Calculated properties

Mg2PdPt [C2/m], (010) facet, 6.0 Å film / GGA-PBE / D(E) averaged from about 0.2 eV below to about 0.2 eV above E_F 0.402 states/eV per atom
MoZrN2 [P-6m2], (11-20) facet, 7.3 Å film / GGA-PBEsol / D(E) averaged from about 0.2 eV below to about 0.2 eV above E_F 0.435 states/eV per atom
B1 InN, (001) facet, 11.8 Å film / GGA-PBE (remark: doubtful) / D(E) averaged from about 0.2 eV below to about 0.2 eV above E_F 0.091 states/eV per atom
HfN [P63/mmc], (10-10) facet, 10.9 Å film / WC / D(E) averaged from about 0.2 eV below to about 0.2 eV above E_F 0.382 states/eV per atom
IrO2 [Pa-3], (001) facet, 12.2 Å film / GGA-PBE / D(E) averaged from about 0.2 eV below to about 0.2 eV above E_F 0.755 states/eV per atom
Cu3Ni2 [C2/m] / GGA-PBEsol / D(E) averaged from about 0.2 eV below to about 0.2 eV above E_F 0.783 states/eV per atom
InBSb2 [P3m1], (11-20) surface, 6.1 Å film / LDA (remark: doubtful) / D(E) averaged from about 0.2 eV below to about 0.2 eV above E_F 0.162 states/eV per atom
WHfO4 [Pmn21], (100) facet, 7.6 Å film / GGA-PBE / D(E) averaged from about 0.2 eV below to about 0.2 eV above E_F 0.325 states/eV per atom
orthorhombic PtSi [Pnma] / GGA-PBE / D(E) averaged from about 0.2 eV below to about 0.2 eV above E_F 0.232 states/eV per atom
Ni2MgP [Pnma], (100) facet, 6.4 Å film / r²SCAN / D(E) averaged from about 0.2 eV below to about 0.2 eV above E_F 0.346 states/eV per atom
Ru2Cu3Al5 [C2/m] / GGA-PBEsol / D(E) averaged from about 0.2 eV below to about 0.2 eV above E_F 0.379 states/eV per atom / modulus of rigidity (Hill average) 78.55 GPa / Young's modulus E in the Hill approximation 202.9 GPa
Ti2SeS [P-6m2], (11-20) facet, 11.5 Å film / r²SCAN / D(E) averaged from about 0.2 eV below to about 0.2 eV above E_F 0.746 states/eV per atom
LaCu2Si2 [I4/mmm], (100) surface, 6.2 Å film / r²SCAN / D(E) averaged from about 0.2 eV below to about 0.2 eV above E_F 0.557 states/eV per atom
InGaBi2 [R-3m] / r²SCAN / D(E) averaged from about 0.2 eV below to about 0.2 eV above E_F 0.595 states/eV per atom / average band velocity magnitude at E_F 9.425 10⁵ m/s
body-centered cubic Sr, (001) facet, 16.3 Å film / r²SCAN+rVV10 (remark: doubtful) / D(E) averaged from about 0.2 eV below to about 0.2 eV above E_F 1.685 states/eV per atom
VHfS4 [C2/m] / r²SCAN / D(E) averaged from about 0.2 eV below to about 0.2 eV above E_F 0.325 states/eV per atom / electron spin polarization in an energy window around E_F 88.90 % / max. atomic spin moment m_s 1.128 μB